With r2SCAN-D4/SMD//B3LYP-D4, we obtain for the aqueous cleavage of the Si-C bond of Si(OH)F2-CH2SiH3 (a cluster model of SiC or SiCO) by water (helped by ethylenediamine) (3 further explicit waters, etchant at 1 mol/L, associative path) (remark: this method missed its lab check) a Gibbs energy of the reactant complex relative to the separated reactants (25 °C) of -13.8 kJ/mol, a Gibbs energy of the first transition state relative to the separated reactants (Si-O forms and H transfer, 25 °C) of 41.7 kJ/mol, a Gibbs energy of the intermediate relative to the separated reactants (adduct, 25 °C) of -17.3 kJ/mol, a Gibbs energy of the second transition state relative to the separated reactants (Si-C breaks and 2 H transfers, 25 °C) of 104.2 kJ/mol and a Gibbs energy of the product complex relative to the separated reactants (25 °C) of -99.5 kJ/mol.

Calculations on the aqueous cleavage of the Si-N bond of Si(CH3)(NH2)2-NHSiH3 (a cluster model of SiCN) by water (helped by NH3) (3 further explicit waters, etchant at 1 mol/L, associative path) with r2SCAN-D4/SMD//B3LYP-D4 (remark: this method missed its lab check) yield a Gibbs energy of the reactant complex relative to the separated reactants (25 °C) of 10.4 kJ/mol, a Gibbs energy of the first intermediate relative to the separated reactants (adduct, 25 °C) of 64.3 kJ/mol, a Gibbs energy of the second intermediate relative to the separated reactants (adduct, 25 °C) of 3.1 kJ/mol, a Gibbs energy of the third intermediate relative to the separated reactants (adduct, 25 °C) of 35.4 kJ/mol, a Gibbs energy of the fourth intermediate relative to the separated reactants (adduct, 25 °C) of 20.3 kJ/mol and a Gibbs energy of the product complex relative to the separated reactants (25 °C) of -35.7 kJ/mol.

With DLPNO-CCSD(T)/CBS//B3LYP-D4 plus ωB97M-V/SMD solvation, we obtain for the aqueous cleavage of the Si-Si bond of SiF3-SiH2BH3⁻ (a cluster model of boron-doped silicon) by HF2⁻ (3 further explicit waters, etchant at 1 mol/L) (remark: this method missed its lab check; continuum solvation is poor at so high a charge) a Gibbs energy of the reactant complex relative to the separated reactants (25 °C) of 35.6 kJ/mol and a Gibbs energy of the product complex relative to the separated reactants (25 °C) of -130.2 kJ/mol.

With PBE0-D3(BJ)/SMD//B3LYP-D4, we obtain for Al–N bond cleavage in AlF2(H2O)-NHAl(OH)2(H2O) (a cluster model of AlN) by HF in aqueous solution (pathway with the entering group first bound to the metal, at 1 M etchant with 3 more explicit waters) (remark: this method missed its lab check; includes the metal's uptake of water; the metal may hold too few waters; forms with a further bridge, which can be much lower, were left out) a Gibbs energy of the reactant complex relative to the separated reactants (25 °C) of -14.7 kJ/mol, a Gibbs energy of the first transition state relative to the separated reactants (Al-F forms, 25 °C) of 12.9 kJ/mol, a Gibbs energy of the intermediate relative to the separated reactants (with the bond whole and a new group other than water on the metal, 25 °C) of -28.4 kJ/mol, a Gibbs energy of the second transition state relative to the separated reactants (Al-N breaks and H transfer, 25 °C) of 10.7 kJ/mol and a Gibbs energy of the product complex relative to the separated reactants (25 °C) of -85.6 kJ/mol.